Calculated properties

According to r²SCAN-D4//ωB97X-D3(BJ), the homogeneous gas reaction MoCl$_{5}$ + H → MoCl$_{4}$ + HCl (abstraction by H) (remark: the same calculation in ωB97M-V missed its lab check on activation energies) has an activation enthalpy ΔH‡ at 298 K for the triplet pathway from isolated reactants of -19.0 kJ mol⁻¹.
At the r²SCAN-D4//PBE0-D3(BJ) level, the gas-phase reaction MoH6 + NH3 → MoH5(NH2) + H2 (remark: not checked against measurements; the reactants first form a complex; the barrier from the reactants' complex may be much higher) shows a ΔH‡ (298 K), one step, relative to separated reactants of -29.8 kJ mol⁻¹.
According to ωB97M-V//ωB97X-D3(BJ), TaF$_{5}$ + SiCl$_{4}$ → TaClF$_{4}$ + SiCl$_{3}$F (gas-phase ligand exchange) (remark: not checked against measurements) has a Δ‡H at 298 K (singlet PES, referenced to separated reactants) of 48.5 kJ mol⁻¹.
At the ωB97M(2)//PBE0-D3(BJ) level, the gas-phase reaction Sn(NEt2)4 + HF → SnF(NEt2)3 + HNEt2 (remark: not checked against measurements; the reactants first form a complex; the barrier from the reactants' complex may be much higher) shows a ΔH‡ (298 K), one step, relative to separated reactants of -50.2 kJ mol⁻¹.